Calculated properties

Formula & System & Functional & Remark & Result \\
\hline
amorphous In-Ga-Zn-O (In:Ga:Zn = 5:1:6) & O atom (of those within 4 Å) whose 1s level changes most at an O vacancy holding one H (charge +1) & HSE06 on r²SCAN geometries & such values missed their lab check; a learned potential made the glass; some sites include a lasting rearrangement of the glass & absolute value of C_Q(¹⁷O), averaged over 21 sites 3.51 MHz; unsigned ¹⁷O QCC (C_Q), min. over 21 sites 1.54 MHz; maximum magnitude of the ¹⁷O quadrupolar coupling constant C_Q over 21 sites 6.71 MHz; SD (1σ) of abs(C_Q) for ¹⁷O over 21 sites 1.42 MHz; average absolute ¹⁷O quadrupole coupling constant C_Q for the 3 sites where O is bonded to 2 In and 1 Ga 4.73 MHz; average absolute ¹⁷O quadrupole coupling constant C_Q for the 3 sites where O is bonded to 2 In and 1 Zn 5.24 MHz \\
amorphous In-Ga-Zn-O (In:Ga:Zn = 1:4:1) & hydroxyl's O at interstitial H (charge -1; with two electrons trapped on metals) & LAK on r²SCAN geometries & such values missed their lab check; a learned potential made the glass; some sites may ionize in a larger cell; some sites aren't minima in HSE06; most sites include a lasting rearrangement of the glass; most sites are probably less stable than at charge +1 & average absolute ¹⁷O quadrupole coupling constant C_Q for the 4 sites where O is bonded to 1 In and 2 Ga 5.60 MHz; size of the quadrupole coupling C_Q of ¹⁷O, mean over the 4 sites where it's bonded to 1 In, 1 Ga and 1 Zn 5.99 MHz \\
amorphous In-Ga-Zn-O (In:Ga:Zn = 2:1:1) & hydroxyl's O at interstitial H (charge +1) & HSE06 on r²SCAN geometries & such values missed their lab check; a learned potential made the glass; some sites aren't minima in HSE06; some sites include a lasting rearrangement of the glass & average absolute ¹⁷O quadrupole coupling constant C_Q for the 3 sites where O is bonded to 1 In and 2 Zn 4.49 MHz \\
amorphous In-Ga-Zn-O (In:Ga:Zn = 2:3:1) & hydroxyl's O at interstitial H (charge -1; with two electrons trapped on metals) & DFT-r2SCAN & such values missed their lab check; a learned potential made the glass; some sites may ionize in a larger cell; some sites aren't minima in HSE06; some sites include a lasting rearrangement of the glass; most sites are probably less stable than at charge +1 & average absolute ¹⁷O quadrupole coupling constant C_Q for the 4 sites where O is bonded to 2 In and 1 Zn 4.64 MHz; average absolute quadrupolar coupling constant C_Q of O-17, 3 sites bonded to 3 In 5.22 MHz; average absolute ¹⁷O quadrupole coupling constant C_Q for the 7 sites where O is bonded to 1 In and 1 Ga 6.07 MHz; average absolute ¹⁷O quadrupole coupling constant C_Q for the 3 sites where O is bonded to 1 In and 1 Zn 5.57 MHz \\
amorphous InGaZnO4 & O atom (of those within 4 Å) whose 1s level changes most at an O vacancy (charge +2) & HSE06 on r²SCAN geometries & such values missed their lab check; a learned potential made the glass; some sites include a lasting rearrangement of the glass & average absolute quadrupolar coupling constant C_Q of O-17, 3 sites bonded to 3 In 5.87 MHz; average absolute ¹⁷O quadrupole coupling constant C_Q for the 7 sites where O is bonded to 1 In and 2 Ga 5.55 MHz; size of the quadrupole coupling C_Q of ¹⁷O, mean over the 8 sites where it's bonded to 1 In, 1 Ga and 1 Zn 5.28 MHz \\
amorphous Ga2O3 & O atom (of those within 4 Å) whose 1s level changes most at an O vacancy holding two H (charge 0) & LAK on r²SCAN geometries & such values missed their lab check; a learned potential made the glass & absolute value of C_Q(¹⁷O), averaged over 8 sites 5.33 MHz; unsigned ¹⁷O QCC (C_Q), min. over 8 sites 4.15 MHz; maximum magnitude of the ¹⁷O quadrupolar coupling constant C_Q over 8 sites 6.25 MHz; SD (1σ) of abs(C_Q) for ¹⁷O over 8 sites 0.68 MHz \\
a-GaZnO (Ga:Zn = 1:5) & O atom (of those within 4 Å) whose 1s level changes most at an O vacancy (charge 0) & LAK on r²SCAN geometries & such values missed their lab check; a learned potential made the glass; some sites include a lasting rearrangement of the glass & average absolute quadrupolar coupling constant C_Q of O-17, 3 sites bonded to 3 Zn 3.75 MHz; average absolute quadrupolar coupling constant C_Q of O-17, 9 sites bonded to 4 Zn 2.66 MHz \\
a-GaZnO (Ga:Zn = 5:1) & O atom (of those within 4 Å) whose 1s level changes most at an O vacancy holding one H (charge -1; with two electrons trapped on metals) & DFT-r2SCAN & such values missed their lab check; a learned potential made the glass; some sites include a lasting rearrangement of the glass & average absolute quadrupolar coupling constant C_Q of O-17, 15 sites bonded to 3 Ga 5.07 MHz \\
amorphous In-Ga-Zn-O (In:Ga:Zn = 4:1:1) & O atom (of those within 4 Å) whose 1s level changes most at an O vacancy holding one H (charge +1) & DFT-r2SCAN & such values missed their lab check; a learned potential made the glass; some sites include a lasting rearrangement of the glass & average absolute ¹⁷O quadrupole coupling constant C_Q for the 3 sites where O is bonded to 3 In and 1 Zn 2.11 MHz; average absolute quadrupolar coupling constant C_Q of O-17, 4 sites bonded to 4 In 2.03 MHz \\
amorphous In-Ga-Zn-O (In:Ga:Zn = 1:3:2) & O atom (of those within 4 Å) whose 1s level changes most at an O vacancy holding two H (charge 0) & HSE06 on r²SCAN geometries & such values missed their lab check; a learned potential made the glass; some sites aren't minima in HSE06; some sites include a lasting rearrangement of the glass & absolute value of C_Q(¹⁷O), averaged over 8 sites 4.36 MHz; unsigned ¹⁷O QCC (C_Q), min. over 8 sites 2.78 MHz; maximum magnitude of the ¹⁷O quadrupolar coupling constant C_Q over 8 sites 5.61 MHz; SD (1σ) of abs(C_Q) for ¹⁷O over 8 sites 1.05 MHz \\
amorphous In-Ga-Zn-O (In:Ga:Zn = 1:1:4) & hydroxyl's O at interstitial H (charge +1) & LAK on r²SCAN geometries & such values missed their lab check; a learned potential made the glass; most sites include a lasting rearrangement of the glass & average absolute quadrupolar coupling constant C_Q of O-17, 5 sites bonded to 3 Zn 5.59 MHz \\
a-InGaO (In:Ga = 1:1) & O atom (of those within 4 Å) whose 1s level changes most at an O vacancy holding one H (charge -1; with two electrons trapped on metals) & LAK on r²SCAN geometries & such values missed their lab check; a learned potential made the glass; some sites may ionize in a larger cell; some sites aren't minima in HSE06; some sites include a lasting rearrangement of the glass; most sites are probably less stable than at charge +1 & absolute value of C_Q(¹⁷O), averaged over 33 sites 3.60 MHz; unsigned ¹⁷O QCC (C_Q), min. over 33 sites 1.40 MHz; maximum magnitude of the ¹⁷O quadrupolar coupling constant C_Q over 33 sites 5.40 MHz; SD (1σ) of abs(C_Q) for ¹⁷O over 33 sites 1.16 MHz; average absolute ¹⁷O quadrupole coupling constant C_Q for the 10 sites where O is bonded to 2 In and 1 Ga 4.12 MHz; average absolute quadrupolar coupling constant C_Q of O-17, 4 sites bonded to 3 In 3.67 MHz \\